{"formula": "(100)-oriented SrCuGaN surface", "sg": "P4/nmm", "case": "11.2 Å thick film", "xc": "HSE", "remark": "doubtful: it includes the strain energy of another functional's geometry", "γ_surf [J/m^2]": 0.91}